Calculations on the reaction Ru(Me-amd)(CO)2* → Ru(Me-amd)(CO)* + CO* on Ru/Si-terminated CsCl-type RuSi(110) (Me-amd: N,N'-dimethylacetamidinate) with harmonic transition-state theory on rev-vdW-DF2 (remark: this method missed its lab check on barriers) yield a log10(k<sub>f</sub>/s⁻¹) at 200 °C of 6.4, a log10(k<sub>f</sub>/s⁻¹) at 300 °C of 7.8, a log10(k<sub>f</sub>/s⁻¹) at 400 °C of 8.8 and a log10(k<sub>rev</sub>/s⁻¹) at 300 °C, per site at unit coverages of 6.1. With transition-state theory on r2SCAN+rVV10, we obtain for MoO2Cl2 adsorbed on a full inhibitor layer of butylphosphonic acid (bound by BuPO3H2 → PC4H10O3* + ½ H2; 5.4 per nm²), less one molecule per cell, on clean (110) surface of tungsten (supercell area of 1.48 nm²) (remark: not checked against measurements; it binds more strongly between the inhibitors; the adsorbed precursor is ionized, so this holds only at about one per cell; the reference layer relaxed to a lower form; with estimated vibrations) an activation energy for molecular desorption from the Arrhenius equation at 400 °C of 1.34 eV, a log10(A<sub>des</sub> / s⁻¹) for molecular desorption at 400 °C of 16.4, a 250 °C rate constant for desorption as the intact molecule, as log10(k/s⁻¹) of 3.5, a 400 °C rate constant for desorption as the intact molecule, as log10(k/s⁻¹) of 6.4 and a 550 °C rate constant for desorption as the intact molecule, as log10(k/s⁻¹) of 8.2.